compound; system; method; remark; result
Ta at the Cu(111)/Ru(0001) coincidence interface; one solute atom per 0.72 nm², matched at 13:12 surface cells, rotated by 16.1°, Ru strained by -2.7% and -2.7%; r²SCAN; "not checked against measurements; an idealized interface, with no sites tried inside the Ru; the conductor would break within itself first"; solute free-surface segregation energy, Cu fracture surface vs bulk Cu substitutional site (negative if favourable) -0.28 eV
the gas-phase reaction AlHMe2 + NH3 → AlMe2(NH2) + H2; -; transition-state theory on CCSD(T)//PBE0-D3(BJ); "not checked against measurements; the barrier from the reactants' complex may be much higher"; "decadic logarithm of the rate per molecule (s⁻¹) at T = 200 °C with 100 Pa of the co-reactant 1.4; decadic logarithm of the rate per molecule (s⁻¹) at T = 300 °C with 100 Pa of the co-reactant 1.7; decadic logarithm of the rate per molecule (s⁻¹) at T = 400 °C with 100 Pa of the co-reactant 1.8"